First-principles data

r2SCAN meta-GGA run on Pd4Se (space group P-421c) finished: net magnetic moment μ = 0.00 μB per atom
GGA-PBEsol run on K2Na5O2Br3 (space group I4/mmm) finished: net magnetic moment μ = 0.00 μB per atom